Calculated properties

We ran r2SCAN on LaGa2Cu3O6 (space group C2/m) and found that its m_h* (harmonic average over directions) is 2.096 mₑ, its Hill shear modulus is 46.44 GPa, its modulus of elasticity (Hill average) is 125.6 GPa, its maximum zone-centre vibrational frequency of the computational cell is 717.6 cm^-1, its ν_VRH is 0.352 and its aggregate compressional wave velocity V_P is 5.797 km/s.